| Formula | Case | Functional | Remark | Result |
|---|---|---|---|---|
| amorphous Si3N4, surface groups: 4.3 NH2/nm² + 4.3 NH/nm² | reaction [C6H5O]* + HfCl4 → Cl* + [C6H5O]HfCl3 at a full inhibitor layer of phenol (bound by phenol → C6H5O* + H*; 1.7 per nm²), 1.16 nm² cell | rev-vdW-DF2//r²SCAN+rVV10 | not checked against measurements; its edge-sharing tetrahedra may be unusually reactive; one patch of a glass that a learned potential made; the slab has a lower form | transition-state energy (relative to the separated reactants) 0.24 eV; activation barrier (from the adsorbed state) 1.94 eV; reaction energy (from the separated reactants to the adsorbed products) -0.57 eV; reaction energy (from the separated reactants to the separated products) 0.33 eV |
| clean Pt(111) | reaction MoCl5 → MoCl4* + Cl* at a full inhibitor layer of butanethiol (bound by BuSH → C4H9S* + ½ H2; 5.4 per nm²), 1.67 nm² cell | optB88-vdW//r²SCAN+rVV10 | not checked against measurements; an unconfirmed saddle; includes a rearrangement of the surface; the inhibitors move aside, over an unknown barrier | transition-state energy (relative to the separated reactants) 1.35 eV; shift of the transition-state energy by the inhibitor (inhibited less uninhibited surface, each at its best site) 3.70 eV |
| bare TiN(100) | reaction [C5H4N]* + Mo(CO)6 → [C5H4N]Mo(CO)5* + CO at a full inhibitor layer of pyridine (bound by pyridine → C5H4N* + ½ H2; 4.5 per nm²), less one molecule per cell,, 1.78 nm² cell | optB88-vdW//r²SCAN+rVV10 | not checked against measurements; from a constrained structure, not a true saddle | transition-state energy (relative to the separated reactants) 3.54 eV |
| clean Ru(0001) | reaction Ru-[C4H10Si]* + HfCl4 → Ru-HfCl3* + [C4H10Si]Cl at a full inhibitor layer of butylsilane (bound by SiH3(nBu) → SiC4H10* + H2; 6.3 per nm²), 1.57 nm² cell | optB88-vdW//r²SCAN+rVV10 | not checked against measurements; from a constrained structure, not a true saddle; the reference layer relaxed to a lower form | transition-state energy (relative to the separated reactants) 4.76 eV; activation barrier (from the adsorbed state) 5.23 eV |